With r2SCAN ΔSCF on r2SCAN+rVV10 geometries, we obtain for an F atom (in ClF; bonded to Cl) of reacted ClF3 (split into ClFO (with O from the slab, with no bond to the surface) and 2 × F (on Al)) on non-crystalline Al2O3 carrying 7.2 OH per nm² of surface (adsorbed at an areal density of 0.90/nm²) (remark: not checked against measurements; one small patch, and a learned potential made the glass; the surface is metastable, as it has a lower form; other products may be lower) an initial-state part of the F 1s shift (relative to F bonded to Cl in gaseous ClF3, the mean over its unlike such atoms) of -0.55 eV.